According to r²SCAN, Ca₂LaMg [#99] has a Ca 3d partial density of states at the Fermi level per eV per Ca atom of 0.52, a La 5d partial density of states at the Fermi level per eV per La atom of 1.25 and a La 4f partial density of states at the Fermi level per eV per La atom of 0.11.
According to r²SCAN, Ca₂Pt₃In₅ [#36] has a Ca 3d partial density of states at the Fermi level per eV per Ca atom of 0.36, a Pt 5d partial density of states at the Fermi level per eV per Pt atom of 0.26, an In 5s partial density of states at the Fermi level per eV per In atom of 0.075 and an In 5p partial density of states at the Fermi level per eV per In atom of 0.48.
According to r²SCAN, Rh₂CuZn [#12] has a Rh 4d partial density of states at the Fermi level per eV per Rh atom of 1.30, a Cu 3d partial density of states at the Fermi level per eV per Cu atom of 0.32 and a Zn 3d partial density of states at the Fermi level per eV per Zn atom of 0.023.
According to r²SCAN, Mg₃RhPt₂ [#164] has a Rh 4d partial density of states at the Fermi level per eV per Rh atom of 0.25 and a Pt 5d partial density of states at the Fermi level per eV per Pt atom of 0.083.